Calculated properties

MgZnMo2O8 in P2, +1.5% shear strain between [010] and [001] by DFT-PBEsol -> total energy per atom referenced to zero strain 0.404 meV/atom, shear stress component 0.813 GPa
V$_3$Re$_2$Al in #123 by DFT-r2SCAN -> average DOS within approximately ±0.2 eV of the Fermi level 0.569 states/eV per atom, spin polarization around the Fermi energy 61.28 %, maximum local spin moment 1.015 μ_B
InScCl$_6$ in #5 by rev-vdW-DF2 -> Hill-averaged shear modulus G$_H$ 8.48 GPa, E$_{VRH}$ 21.62 GPa, VRH Poisson's ratio 0.274
SnGe3O8 in C2/m, +2% uniaxial strain along [100], other dimensions held by GLLB-SC -> harmonic average of the effective mass of holes over crystal directions 1.569 m₀
TaPdNi$_2$ in #123, on the lattice of TaFeNi2 by PBEsol+DMFT -> largest persistent d-electron local moment in the paramagnet 0.090 μ_B, largest instantaneous d-electron local moment 1.012 μ_B, mass enhancement m*/m 1.120
Ni2SnCuIn2 in P-6m2 by DFT-PBEsol (remark: without LO-TO splitting) -> maximum zone-center phonon frequency (no LO-TO splitting) 222 cm⁻¹
KCrS$_2$O$_8$ in #147 by MACE-MPA-0 (machine-learned potential) -> lowest optical-branch frequency at the BZ center (negative for an imaginary mode) 76.20 cm⁻¹
Sn3Te4 in R-3m by HSE12s -> calculated E$_g$ 0.00 eV